Zr₆Co₂Ir (#71); DFT-r2SCAN; plasma frequency ωp: 2.11 eV; Fermi-surface rms average of vF: 1.94 ×10⁵ m/s; interconnect figure of merit ρλ: 23.3 ×10⁻¹⁶ Ω m²; plasma frequency along the direction where it is lowest: 1.77 eV; largest principal plasma frequency: 2.45 eV; electrical resistivity times electron mean free path (ρ·λ) for transport along the best axis: 17.3 ×10⁻¹⁶ Ω m²
Mg3Ru3Ge2Si (P-62m); DFT-r2SCAN; R(450 nm): 47 %; R(550 nm): 47 %; R(633 nm): 47 %; R(650 nm): 47 %
CuTa4S8 (P-1); r2SCAN+rVV10; ρλ along the worst axis: 275 ×10⁻¹⁶ Ω m²
ScW₂Fe₉ (#166); DFT-r2SCAN; absolute local spin moment on Sc including SOC: 0.41 Bohr magnetons; absolute local spin moment on W including SOC: 0.25 Bohr magnetons; total spin magnetic moment with spin-orbit coupling: 20.13 μB per formula unit
LiSi₂N₃ (#36); DFT-r2SCAN; elastic constant C11: 365 GPa; elastic constant C12: 81.2 GPa; elastic constant C13: 70.3 GPa; elastic constant C22: 326 GPa; elastic constant C23: 66.7 GPa; elastic constant C33: 397 GPa
Ca3LaTe4 (I4/mmm); r2SCAN+rVV10; average atomic basin volume of calcium from Bader analysis: 14.9 Å³; average atomic basin volume of lanthanum from Bader analysis: 24.0 Å³; average atomic basin volume of tellurium from Bader analysis: 47.5 Å³
YMg₂Al₅ (#139); DFT-r2SCAN; Bader partial charge averaged over Y sites: 1.29 e; Bader partial charge averaged over Mg sites: 1.50 e; Bader partial charge averaged over Al sites: -0.86 e
HfReSi (#189); DFT-r2SCAN; unscreened Drude plasma energy: 2.35 eV; minimum unscreened ħω_p over polarizations: 1.77 eV; lowest bulk plasmon energy: 21.81 eV; solar absorptance αs (opaque): 52 %; T_lum (film thickness 10 nm): 16 %; energy width ΔE of the hyperbolic window: 0.00 eV